Computed values

[rev-vdW-DF2] the transition state for diffusion of F into the Si-terminated tetragonal MoSi2(112) surface, the most weakly bound atom of an adsorbed layer of 4.8 F atoms/nm² (4 per cell), with the others left on the surface, between its most stable site up to 2.15 Å deep and that 2.15 to 4.3 Å deep: z(F) − z(top atoms of clean surface) = -2.31 Å, minimum F–Si interatomic distance = 2.00 Å, minimum F–Mo interatomic distance = 2.05 Å, QTAIM charge of F = -0.90 e